gas-phase reaction AlF2I → AlF2 + I
functional: optB88-vdW//PBE0-D3(BJ)
remark: not checked against measurements
enthalpy change for the reaction at 298 K: 311.5 kJ mol⁻¹

gas-phase ligand-exchange reaction MoO2Cl2 + SiH2Cl2 → MoH(O)2Cl + SiHCl3
functional: PW6B95-D3(BJ)//ωB97X-D3(BJ)
remark: not checked against measurements
molar reaction enthalpy Δ_rH at T = 298 K: 36.5 kJ mol⁻¹

amorphous InGaZnO4 of low density (5.53 g/cm³), O atom (neighbours Ga at 1.83 Å (which has 4 O), Zn at 1.91 Å (4 O), Zn at 1.97 Å (4 O); 2.53 Å from the defect) at an O vacancy (charge 0; the missing O was bonded to 2 In and 2 Zn; nearest metals In at 1.6 Å, In at 1.9 Å, Zn at 2.4 Å, Zn at 3.1 Å and Ga at 3.6 Å)
functional: HSE06 on r2SCAN geometries
remark: such values missed their lab check; a learned potential made the glass
¹⁷O quadrupolar coupling constant C_Q: 4.88 MHz
EFG tensor asymmetry: 0.21

clean NiSi(010) (Pnma setting, b the shortest axis), Cl atom (bonded to Si, and to Ni of the surface; one of 2 alike) of intact adsorbed SiMeCl3, surface coverage 0.89 nm⁻²
functional: r2SCAN ΔSCF on r2SCAN+rVV10 geometries
remark: not checked against measurements; the thin slab distorts; the surface is metastable, as it has a lower form; at best metastable, as a reacted form is lower
core-level Cl 2p3/2 binding-energy shift (relative to Cl bonded to Si in gaseous SiMeCl3, after adding the adsorbate-free surface's work function): -3.13 eV
initial-state part of the Cl 2p3/2 shift (relative to Cl bonded to Si in gaseous SiMeCl3, after adding the adsorbate-free surface's work function): -0.26 eV
final-state (screening) part of the Cl 2p3/2 shift (relative to Cl bonded to Si in gaseous SiMeCl3, after adding the adsorbate-free surface's work function): -2.87 eV

bare Mo(110) slab, reaction [C5H7O2]* + Mo(PhEt)2 → [C5H7O2]Mo(PhEt)* + PhEt (Mo(PhEt)2 = bis(ethylbenzene)molybdenum) at a full inhibitor layer of acetylacetone (enol) (bound by Hacac → C5H7O2* + ½ H2; 3.3 per nm²), less one molecule per cell,, 1.54 nm² periodic slab, gas held at 10 Pa
functional: transition-state theory on r2SCAN+rVV10
remark: not checked against measurements; an upper limit; from a constrained structure, not a true saddle; with estimated vibrations
log10(A / s⁻¹) for the reaction from the adsorbed state at 250 °C: 12.5
log10 of the first-order rate constant for reaction of the adsorbed species, in s⁻¹, at 250 °C: -5.0

Ru [P6_3/mmc, No. 194], free-standing 1.35 nm thick (11-20) film, 10 ML thick
functional: r2SCAN meta-GGA
remark: not checked against measurements; magnetic here, unlike the bulk, perhaps spuriously
per-atom excess energy E_exc vs. bulk (0 K): 0.443 eV atom⁻¹
excess energy normalized by the nominal surface area at 0 K: 3.55 J m⁻²

Cl-covered Cu(110) at a coverage of 8.4 Cl atoms/nm², starting from the clean surface, reaction HCl(g) → Cl(surface) + 1/2 H2(g), cell area 0.72 nm²
functional: rev-vdW-DF2//r2SCAN+rVV10
remark: r2SCAN+rVV10 missed its lab check
cumulative average reaction energy up to this coverage, starting from zero: -1.12 eV

zinc-blende Si0.5Ge0.5, Fe at an interstitial site, an ordered alloy, charge 0, spin 1, about Td symmetry, nucleus: Si with 4 Ge at 2.40 to 2.42 Å and 1 Fe at 2.42 Å, 2.42 Å from the atom with the most spin, mean of 4 alike
functional: r2SCAN on HSE06 geometries
spin density integrated over the atom's Voronoi cell: 0.017 electrons

the reaction Al(CH3)2ClI* + ScI2* → Al(CH3)ClI* + Sc(CH3)I2* on Al/Sc-terminated Al3Sc(111)
functional: harmonic transition-state theory on optB88-vdW//rev-vdW-DF2
remark: the same calculation in rev-vdW-DF2 missed its lab check on barriers; close to its periodic image, so may depend on the cell's size; the barrier may be too low, as DFT didn't follow the whole path; a lower minimum lies just before the saddle; only an estimate, as no saddle converged
lg(k_f/s⁻¹) at 200 °C, site-normalised, unit coverages: 2.0
lg(k_f/s⁻¹) at 300 °C, site-normalised, unit coverages: 3.9
lg(k_f/s⁻¹) at 400 °C, site-normalised, unit coverages: 5.2

aqueous-phase scission of the silicon–carbon bond in Si(NH2)3-CH2SiH3 (a molecular model for SiCN) by the HF2⁻ ion, 3 additional explicit water molecules, 1 M etchant, associative mechanism
functional: PBE0-D3(BJ)/SMD//B3LYP-D4
remark: this method missed its lab check
Gibbs energy ΔG of the post-reactive complex relative to the reactants at infinite separation (25 °C): -92.8 kJ mol⁻¹

cleavage of Ir(CH2CHCH2)2* into Ir(CH2CHCH2)* and CH2CHCH2* on IrSi(011) terminated by Si (axis convention b < a < c)
functional: rev-vdW-DF2
remark: the barrier may be too low, as DFT didn't follow the whole path
stretched Ir-C bond length in the TS geometry (bond breaking): 2.81 angstrom
rigid-slab imaginary frequency at the first-order saddle point, given as a positive number: 64 cm⁻¹
net atomic Bader charges summed over the adsorbate in the transition state: -0.75 e
ZPE correction to E_a,fwd: -0.04 eV

antiferrodistortive SrTiO3, substitutional Al impurity at the Ti site, charge +1, spin 1, about C1 symmetry, nucleus: O with 1 Al at 1.87 Å, 1 Ti at 2.04 Å and 4 Sr at 2.76 to 2.81 Å, 2.58 Å from the atom with the most spin
functional: HSE06 hybrid DFT
remark: some of the distortion may be the host's own
oxygen-17 hyperfine interaction tensor eigenvalue closest to zero: 3.55 MHz
¹⁷O principal hyperfine coupling constant (middle by magnitude): -21.3 MHz
¹⁷O principal hyperfine coupling constant (largest in magnitude): -27.3 MHz
core-polarisation term of the isotropic ¹⁷O HFCC: 15.8 MHz

Os2Al3 [I4/mmm, No. 139], Al vacancy, Wyckoff position 4e (Al)
functional: PBEsol + dilute-defect thermodynamics
remark: not checked against measurements
effective defect formation energy in the stoichiometric compound at low temperature: 2.37 eV

amorphous Si3N4 functionalized with NH2 (4.3/nm²) and NH (4.3/nm²), etch step (*N)3Si(NH2) + HF(g) → (*N)3SiF + NH3(g) (HF replacing NH2), Si site, reactant r(Si-N) = 1.73, 1.73, 1.79, 1.79 Å, rupture of the 1.73 Å bond, A_cell = 1.16 nm²
functional: HSE06-D3(BJ)//r2SCAN+rVV10
remark: not checked against measurements; its edge-sharing tetrahedra may be unusually reactive; one patch of a glass that a learned potential made; one site of one small amorphous model; the surface is metastable, as it has a lower form
ΔE (separated reactants → separated products): -0.96 eV
final-state energy relative to the separated reactants (products still adsorbed): -1.49 eV
desorption energy of the gas-phase product: 0.53 eV

the gas-phase dissociative ionization e⁻ + Rh(acac)(cod) → Rh(acac) + cod⁺ + 2 e⁻, acac: acetylacetonato, cod: 1,5-cyclooctadiene
functional: B2GP-PLYP-D3(BJ)//ωB97X-D3(BJ)
remark: not checked against measurements; a ground state's spin is unsure
E_th (thermochemical, 0 K): 12.83 eV

gas-phase dissociative electron attachment e⁻ + HCOF → FCO⁻ (much stretched) + H
functional: r2SCAN-D4//ωB97X-D3(BJ)
remark: not checked against measurements
E_th (thermochemical, 0 K): 2.02 eV

Mg_Zn + Mg_Zn defect pair at the 180° domain wall parallel to (21-30) in hexagonal wurtzite ZnO, IDB*-type boundary kinked every 2½ cells, advancing by displacement of its kinks, defect in the 0 charge state occupying (0.333, 0.667, 0) and (-0.333, 0.333, -0.5) of the non-polar parent structure's cell, 89 Å² of wall per defect
functional: r2SCAN on r2SCAN+rVV10 geometries
remark: not checked against measurements
overall DW propagation barrier across the defect site (easier direction): 0.511 eV
highest overall energy barrier for domain-wall motion past the defect in the harder direction: 0.511 eV
clean-wall barrier for an equal wall area: 0.486 eV

amorphous Ga-Zn mixed oxide with a molar Ga-to-Zn ratio of 2:1, Ga atom (neighbours O at 1.84, 1.89 and 1.89 Å; nearest metal Ga at 3.03 Å; 1.77 Å from the defect) with the most spin in its sphere at an O vacancy (charge +1; the missing O was bonded to 3 Ga; nearest metals Ga at 1.8 Å, Ga at 1.8 Å, Ga at 2.6 Å, Ga at 3.5 Å and Ga at 3.5 Å)
functional: LAK on r2SCAN geometries
remark: a learned potential made the glass; this form is never the stable one in HSE06
l = 0 component of the spin population in the atom's PAW augmentation sphere: 0.124 electrons
spin-up minus spin-down p occupancy of the atom's PAW sphere: 0.102 electrons
d spin density integrated over the atom's PAW sphere: 0.005 electrons

aqueous Si-O scission with H2SO4 as the etching species (Si(OSiH3)F2-OSiH3 cluster for SiO2), 1 M pre-complexed etchant, +3 explicit H2O, associative route
functional: ωB97M-V/C-PCM//B3LYP-D4
remark: this method missed its lab check
Gibbs energy change ΔG for forming the prereaction complex from the separated reactants at 25 °C: 34.9 kJ mol⁻¹
ΔG‡(TS1) vs. separated reactants (Si–O formation, 25 °C): 56.7 kJ mol⁻¹
free-energy difference at 25 °C (first intermediate, an adduct, minus separated reactants): 53.5 kJ mol⁻¹
second-intermediate free energy referenced to the free reactants (adduct, 25 °C): 72.0 kJ mol⁻¹
Gibbs energy ΔG of the post-reactive complex relative to the reactants at infinite separation (25 °C): 50.3 kJ mol⁻¹

dissociation of an isolated InH2F molecule into InH2 and F⁻ upon capture of a free electron
functional: B2GP-PLYP-D3(BJ)//ωB97X-D3(BJ)
remark: not checked against measurements
E_th (thermochemical, 0 K): 1.72 eV

an isolated pair of neutral B and Ir atoms, lowest electronic state found, spin-unrestricted
functional: scalar-relativistic MP2
remark: unlike r2SCAN's
2M_S at R = 1.5 Å: 0.00

gas-phase dissociation Co(MeCp)(CO) → Co(CO) + MeCp
functional: B2GP-PLYP-D3(BJ)//ωB97X-D3(BJ)
remark: not checked against measurements; spin-contaminated
bond dissociation energy at 0 K: 3.99 eV

LaPd2Al3 [P6/mmm, No. 191], crystal structure from r2SCAN
functional: LAK + Boltzmann transport with a constant mean free path
remark: the same calculation in r2SCAN missed its lab check
apparent carrier conc. n_Hall at 295 K (from magnitude of avg. R_H): 11.7 ×10²² cm⁻³
μ_H(295 K) per nm of mean free path: 0.443 cm² V⁻¹ s⁻¹

neutral P atom interacting with a neutral Ge atom in vacuum, lowest state identified, atoms colliding head-on, vs. initial relative kinetic energy
functional: scalar-relativistic Hartree-Fock
remark: not checked against measurements
closest-approach distance at 1 eV: 1.763 angstrom
closest-approach distance at 3 eV: 1.648 angstrom
closest-approach distance at 10 eV: 1.458 angstrom
closest-approach distance at 30 eV: 1.227 angstrom
closest-approach distance at 100 eV: 0.934 angstrom
closest-approach distance at 300 eV: 0.704 angstrom